Computed values

Formula & System & Functional & Remark & Dispersion (1 s.d.) of gallium 2p core-level shifts among the 10 such sites occupied by gallium [eV] & Dispersion (1 s.d.) of indium 3d core-level shifts among the 14 such sites occupied by indium [eV] & Dispersion (1 s.d.) of zinc 2p core-level shifts among the 8 such sites occupied by zinc [eV] \\
\hline
low-density non-crystalline InGaZnO4 (mass density 5.53 g/cm³) & metal atom (of those within 4 Å) whose 1s level changes most at an O vacancy (charge +2) & LAK ΔSCF on r²SCAN geometries & not checked against measurements; a learned potential made the glass; some sites include a lasting rearrangement of the glass & 0.34 & 0.27 & 0.22 \\